Calculated properties

Task: estimate the RPBE//rev-vdW-DF2 result for the elementary step BH$_3$(ad) → BH$_2$(ad) + H(ad) on acac-modified Ru(0001) (ligand density 2.5 nm⁻²) (1.59 nm² cell, acac: acetylacetonate) (remark: any barrier to entering the layer is left out).
Answer: energy of the transition state relative to the gas-phase reactant -1.95 eV

Q: What does HSE06 ΔSCF on r2SCAN geometries give for the P–vacancy complex (PN–VN) in GaN (charge -1, atom: N with 4 Ga at 1.89 to 1.99 Å, 3.4 Å from the defect) (remark: such values missed their lab check)?
A: The core-level N 1s binding-energy shift (relative to the perfect crystal) is -0.88 eV.

Task: estimate the r2SCAN+rVV10 with HSE06 band edges result for Co on Al's site in In3AlAs4 (P-43m) (an ordered alloy) (remark: not converged with the cell's size; spin-orbit coupling matters here, and is left out; less sure for a partly filled d or f shell; this method missed its lab check).
Answer: transition level above valence band (0/-1) 0.14 eV and transition level below conduction band (0/-1) 0.90 eV

Task: estimate the RPBE-D3//r2SCAN+rVV10 result for Sn(acac)2 on hydroxyl-terminated α-Al$_2$O$_3$(0001) with 15.3 nm⁻² bridging OH (molecular adsorbate, areal density 0.73 nm⁻²) (remark: not checked against measurements).
Answer: adsorption energy (negative if bound) -1.41 eV

Task: estimate the LDA result for polar orthorhombic (Pca21) HfO2 with La on 3.12% of the cation sites, Sc on 3.12% of the cation sites and compensating vacancies on 1.56% of the O sites (stress-free, one quasi-random Hf30LaScO63 cell) (remark: not checked against measurements).
Answer: calculated band gap (counting any defect levels) 3.46 eV

Q: What does r2SCAN give for the B–Sn complex (BSi–SnSi) in Si (charge -1, C3v symmetry, local vibrational mode: the highest of 2, 2-fold degenerate)?
A: The isotope shift of the harmonic wavenumber (¹⁰B in place of ¹¹B at the defect's B) is 25.4 cm-1.

Task: estimate the r2SCAN+rVV10 result for HfO$_2$ in the polar orthorhombic (Pca2₁) phase with anion-site N (3.12%) and compensating vacancies on 1.56% of the O sites (Hf$_{32}$O$_{61}$N$_2$ supercell, +2% biaxial strain in the (111) film plane, monodomain, long axis in direction 1 and fluorite-referenced polarization in direction 3) (remark: not checked against measurements).
Answer: elastic constant C11 329 GPa, elastic constant C22 390 GPa, elastic constant C33 397 GPa, elastic constant C23 120 GPa, elastic constant C13 87 GPa and elastic constant C12 116 GPa

Q: What does DD-r2SCAN give for Mo on Hf's site in monoclinic HfO2 (P21/c) (in its lowest form at each charge) (remark: the supercell may bias an open shell's anisotropy; not checked against measurements)?
A: The slope of the formation energy with tensile biaxial strain in the (001) plane (charge -1, Fermi level at the valence band top) is -32 meV/% and the slope of the formation energy with tensile strain under uniaxial stress along [100] (charge -1, Fermi level at the valence band top) is -74 meV/%.